DFT results

compound, symmetry, theory, mean atomic volume [Å³ per atom]
Re4Ge7, P-4c2, r2SCAN, 15.2
Rb2LiAl3H12, R-3m, r2SCAN, 11.5
Li2Pb5Cl12, C2/m, r2SCAN+rVV10, 27.0
Ca2Pt3ZnGe4, P-4m2, r2SCAN, 18.8